Simulation summary

crystal, symmetry, system, functional, result
Ta6C5, C2/m, "+2% biaxial strain in the (001) plane, other dimensions held", HSE06, theoretical energy gap 0.00 eV
cubic TaNi3, Pm-3n, -, r2SCAN, ΔE_f -0.25 eV per atom